Calculated properties

ωB97M-V/SMD//B3LYP-D4 gives hydrolysis of Si-O in Si(OH)₃-OH by water with H₂SO₄ assisting, in aqueous solution (associative route in 1 M pre-associated etchant with 3 extra explicit solvent waters) (remark: this method missed its lab check) a ΔE_el(separated reactants → reactant complex) of -51.3 kJ/mol, an electronic energy of TS1 (Si–O bond formation and H transfer) relative to the separated reactants of -9.0 kJ/mol, an E_el(INT1, adduct) − E_el(separated reactants) of -21.3 kJ/mol, an electronic energy of TS2 (H transfer) relative to the separated reactants of -10.9 kJ/mol, an electronic energy of the second intermediate (adduct) relative to the isolated reactants of -14.8 kJ/mol and a TS3 electronic energy (Si-O bond breaks, vs. free reactants) of -9.0 kJ/mol.
ωB97M-V/SMD//B3LYP-D4 gives the aqueous oxidation of the Ge-Ge bond of GeH-Ge at a corner of a ten-atom cage cut from germanium and capped with H, as on a (111) face (a cluster model of germanium) by HO2⁻ (3 more waters included explicitly, 1 mol dm⁻³ etchant, oxidation proceeds stepwise) (remark: this method missed its lab check) a ΔE_el(separated reactants → reactant complex) of -32.7 kJ/mol, an E(Int) − E(separated reactants), bond intact of 45.8 kJ/mol, an E_el(TS2) − E_el(separated reactants) for Ge-O bond formation, Ge-Ge and O-O bond cleavage and H transfer of 60.0 kJ/mol and an E_elec(PC) rel. to isolated reactants of -351.5 kJ/mol.